Calculated properties

[r2SCAN+rVV10] InGeTe3 (space group P-31m), -0.5% biaxial strain in the (0001) plane: E_strain = 0.537 meV per atom, mean in-plane normal stress in the tension-positive convention = -0.492 GPa